[DFT-r2SCAN] AgScZrS4 (#74): static k value = 23.9
[r2SCAN+U and HSE06] MgHfV2O6 (#1): static k value = 14.6
[r2SCAN+rVV10 and HSE06] C4H4MnN8O2 (#14): static k value = 5.9
[r2SCAN+U and HSE06] Cu2CoF6 (C2/m): static k value = 7.9
[r2SCAN+U and HSE06] NiCO4 (#4): static k value = 6.3
[r2SCAN+U and HSE06] cubic Mn-I boracite (Mn3B7O13I): static k value = 11.8
[r2SCAN+U+rVV10 and HSE06] MnFeS2 (#115): static k value = 10.2
[DFT-r2SCAN] CaNb4O11 (P6322): static k value = 160.0
[r2SCAN and r2SCAN+rVV10] Sr2MgBi2 (#36): static k value = 15.9
[r2SCAN+U and HSE06] RbFeCr2O8 (#62): static k value = 10.9
[r2SCAN and r2SCAN+rVV10] WMo2Te2Se4 (P3m1): static k value = 13.6
[DFT-r2SCAN] Zn4V2O9 (P-3c1): static k value = 28.3